a-InGaZnO4 at a low density of 4.75 g/cm³, O atom (neighbours Zn at 1.87 Å (which has 4 O), Zn at 1.99 Å (4 O), Zn at 2.06 Å (5 O), In at 2.24 Å (5 O)), defect-free, quenched sample 3, 1 eV broadening, energy scale calibrated to ZnO's measured peak by LAK with a full core hole on r²SCAN geometries (remark: not checked against measurements; a learned potential made the glass) -> peak cross-section of the O K-edge absorption (1st of 3 peaks) 1.01 Mb, peak cross-section of the O K-edge absorption (2nd of 3 peaks) 0.58 Mb, peak cross-section of the O K-edge absorption (3rd of 3 peaks) 0.54 Mb